GGA-PBEsol run on CaAuAs (P63/mmc), +2% biaxial strain in the (10-10) plane, other dimensions held finished: elastic strain energy = 7.568 meV atom⁻¹, half-trace of the in-plane stress tensor (compression negative) = 2.720 GPa